We ran r²SCAN on monoclinic MnNb<sub>8</sub> (C2/m, no. 12) and found that its bulk elastic modulus is 153 GPa.